First-principles data

calcium fluoride (111) [Fm-3m] on a barium hydride bromide (001) [P4/nmm] substrate was studied in r²SCAN+rVV10, where its interfacial work of separation equals 0.194 J/m^2, its closest atomic contact across the interface equals 2.90 angstrom and its interface dipole Δ equals -0.611 eV.
LaZn(100) [Pm-3m] on a strontium stannate (101) [Pnma] substrate, fit 2 was studied in r²SCAN+rVV10 (remark: this method failed a lab check: work of separation), where its interfacial work of separation equals 2.34 J/m^2.